Computed values

When LiBF3(BF4) in P3 (wavelength: 532) is calculated with at 532 nm, r2SCAN carried to HSE06's gap by Miller's rule, the d$_{eff}$ (532 nm, best phase-matching direction) is 0.03 pm/V, the NLO FOM d²/n³ (phase-matched, 532 nm) is 0.001 pm²/V², the powder d$_{eff}$ (λ = 532 nm) is 0.05 pm/V and the largest second-harmonic d coefficient for all-parallel polarisations at a fundamental wavelength of 532 nm is 0.12 pm/V.